compound & symmetry & system & functional & result \\
\hline
Li$_{4}$BN$_{2}$H & Immm & no spin & DFT-r2SCAN & density 1.51 g/cm³; cohesive energy 3.88 eV/atom \\
Mn$_{3}$Cs$_{2}$Te$_{4}$ & Ibam & - & r²SCAN+rVV10 & density 5.00 g/cm³; energy above competing phases -85 meV/atom; cohesive energy 3.39 eV/atom \\
Ta$_{4}$EuC$_{4}$N & R3m & - & DFT-r2SCAN & density 13.07 g/cm³; energy above competing phases 50 meV/atom; cohesive energy 7.68 eV/atom; states at Fermi level 0.34 per eV per atom \\
ZrNBr (zirconium nitride bromide) & Pmmn & - & r²SCAN+rVV10 & density 4.77 g/cm³; energy above competing phases 43 meV/atom; cohesive energy 5.99 eV/atom \\